When an In atom (with a share of the trapped electrons; neighbours O at 2.19, 2.20, 2.40 and 2.43 Å; nearest metal Zn at 2.85 Å; 1.94 Å from the defect) at an O vacancy (charge 0; the missing O was bonded to 1 In and 3 Zn; nearest metals Zn at 1.5 Å, In at 1.9 Å, Zn at 2.3 Å, Zn at 2.5 Å and Zn at 3.7 Å) in In-Ga-Zn oxide (amorphous, 2:1:2 metal atomic ratio) is calculated with LAK on r2SCAN geometries (remark: such values missed their lab check, which had only other elements; a learned potential made the glass), the ¹¹⁵In nuclear quadrupole coupling constant (C_Q) is -293 MHz and the EFG tensor asymmetry is 0.49.
When an In atom (bonded to 6 O at 2.13 to 2.35 Å) (the higher in coupling of 2 such) in amorphous indium-zinc oxide (2:1 In:Zn) (melt-quench model no. 3, without defects) is calculated with LAK on r2SCAN geometries (remark: such values missed their lab check, which had only other elements; a learned potential made the glass), the ¹¹⁵In nuclear quadrupole coupling constant (C_Q) is -81 MHz.
When an In atom (bonded to 5 O; to 6 O without the defect; 2.42 Å from the defect) at an O vacancy (charge 0; the missing O was bonded to 2 In and 2 Ga; nearest metals In at 1.9 Å, Ga at 1.9 Å, Ga at 2.4 Å, In at 2.4 Å and In at 3.6 Å) in amorphous In-Ga-Zn oxide (In:Ga:Zn = 2:3:1) is calculated with LAK on r2SCAN geometries (remark: such values missed their lab check, which had only other elements; a learned potential made the glass), the ¹¹⁵In nuclear quadrupole coupling constant (C_Q) is 152 MHz.
When an In atom (bonded to 5 O; to 6 O without the defect; 3.63 Å from the defect) at interstitial H (charge -1; as H on metal; nearest metals In at 1.8 Å, In at 2.0 Å, In at 3.0 Å, In at 3.4 Å and Ga at 3.5 Å) in amorphous indium-gallium oxide (2:1 In:Ga) is calculated with LAK on r2SCAN geometries (remark: such values missed their lab check, which had only other elements; a learned potential made the glass; usually not the lowest form at this charge; includes a lasting rearrangement of the glass), the ¹¹⁵In nuclear quadrupole coupling constant (C_Q) is 327 MHz.
When an In atom (bonded to 6 O at 2.07 to 2.53 Å) in In-Ga-Zn oxide (amorphous, 3:1:1 metal atomic ratio) (melt-quench model no. 6, without defects) is calculated with r2SCAN with semicore states (remark: such values missed their lab check, which had only other elements; a learned potential made the glass), the ¹¹⁵In nuclear quadrupole coupling constant (C_Q) is -259 MHz.
We ran LAK on r2SCAN geometries on an In atom (bonded to 6 O at 2.12 to 2.43 Å) in In-Ga-Zn oxide (amorphous, 10:1:1 metal atomic ratio) (melt-quench model no. 5, without defects) (remark: such values missed their lab check, which had only other elements; a learned potential made the glass; the sign means little, as η is near 1) and found that its ¹¹⁵In nuclear quadrupole coupling constant (C_Q) is -198 MHz.
When an In atom (bonded to 6 O; 3.54 Å from the defect) at interstitial H (charge -1; as a hydroxyl; nearest metals Zn at 2.5 Å, In at 2.5 Å, In at 2.7 Å, In at 2.8 Å and In at 3.0 Å) in In-Ga-Zn oxide (amorphous, 4:1:1 metal atomic ratio) is calculated with LAK on r2SCAN geometries (remark: such values missed their lab check, which had only other elements; a learned potential made the glass; metals trap two of the electrons, and in HSE06 such forms are almost never as stable as charge +1; includes a lasting rearrangement of the glass), the ¹¹⁵In nuclear quadrupole coupling constant (C_Q) is 69 MHz.
When an In atom (bonded to 5 O; 3.95 Å from the defect) at an O vacancy with one H 3.8 Å away (charge -1; as H on metal; the missing O was bonded to 3 In; the metals nearest to the vacant site are In at 1.8 Å, In at 1.9 Å, In at 2.2 Å, In at 3.5 Å and In at 3.5 Å) in amorphous In2O3 is calculated with r2SCAN meta-GGA (remark: such values missed their lab check, which had only other elements; a learned potential made the glass; it may ionize in a larger cell; metals trap two of the electrons, and in HSE06 such forms are almost never as stable as charge +1), the ¹¹⁵In nuclear quadrupole coupling constant (C_Q) is 227 MHz and the EFG tensor asymmetry is 0.65.